When the Ti-Mo compound Ti3Mo4 [R3m] is calculated with r²SCAN, the resistivity from phonons at 300 K (in the basal plane) is 43.17 μΩ cm, the resistivity from phonons at 300 K (along c) is 44.60 μΩ cm, the electron-phonon coupling constant λ is 0.616 and the electrons' mean free path at 300 K is 2.879 nm. When Sn3Hg2PbS6 (tin mercury lead sulfide) [P-31m] is calculated with PET-MAD-S 1.6 (machine-learned potential), the energy of formation is -0.3 eV per atom. When the Ti-Ni-Cu compound TiNiCu [I4mm] is calculated with GGA-PBEsol, the density of states within about 0.2 eV of the Fermi level is 0.477 states/eV per atom and the mean Fermi velocity is 3.488 10⁵ m/s. We ran GGA-PBEsol on HgZnSeTe [R3m] and found that its lowest optical phonon at the zone centre (negative if imaginary) is 20.34 cm⁻¹.